## diamond cubic Si [Fd-3m], Ge on Si's site next to Zn on Si's site, charge 0, spin 1, about Cs symmetry, nucleus: Si with 3 Si at 2.35 to 2.36 Å and 1 Ge at 2.40 Å, 2.4 Å from the atom with the most spin, mean of 2 alike
PBEsol on HSE06 geometries results
remark: the ground state is unsure; the isotropic part lacks core polarization
isotropic HFCC of ²⁹Si: -2.33 MHz
anisotropic ²⁹Si hyperfine constant b (A∥ = a + 2b): -2.18 MHz